Calculated properties

Within DFT (r2SCAN), neutral interstitial Ag in Ca₅Ag [No. 12] (36 atoms/cell) is found to have a density of states within about 0.4 eV of the Fermi level of 0.962 states/eV per atom.